{"formula": "jacutingaite-type HgPd2Se3", "xc": "PET-OMat-S (machine-learned potential)", "Voigt–Reuss–Hill shear modulus [GPa]": 15.57, "Young's modulus (Voigt–Reuss–Hill average) [GPa]": 41.80, "stiffness matrix element C11 [GPa]": 78.74, "stiffness matrix element C12 [GPa]": 35.18, "stiffness matrix element C13 [GPa]": 31.93, "stiffness matrix element C33 [GPa]": 51.95}
{"formula": "AlBNSb", "sg": "No. 156", "xc": "rev-vdW-DF2", "lowest zone-centre optic mode frequency (negative when imaginary) [cm⁻¹]": -48.87}
{"formula": "yttrium indium gallium nitride YInGaN3", "sg": "No. 12", "xc": "MACE-MPA-0 (machine-learned potential)", "remark": "without LO-TO splitting", "highest-frequency Γ mode without LO–TO splitting [cm⁻¹]": 613}
{"formula": "Ag2CdGeSe4", "sg": "No. 39", "xc": "PBE+D3(BJ)", "E_form [eV/atom]": -0.2}
{"formula": "Cd6S3Se2Te", "sg": "No. 8", "case": "+1.6% uniaxial strain along [010]", "xc": "PET-MAD-S 1.6+D3(BJ) (machine-learned potential)", "mean atomic volume [A^3/atom]": 28}
{"formula": "TlInClBr", "sg": "P4mm", "case": "+2% uniaxial strain along [001], other dimensions held", "xc": "PBE0", "theoretical direct band gap [eV]": 3.180}
{"formula": "Fe-Ni compound Fe5Ni", "sg": "No. 65", "case": "+6.75% shear strain between [100] and [010]", "xc": "PBEsol", "magnetization M [μB per atom]": 2.3}
{"formula": "hcp Ti", "case": "+2.25% uniaxial strain along [0001]", "xc": "PBEsol", "strain averaged over the two transverse directions [%]": -0.657}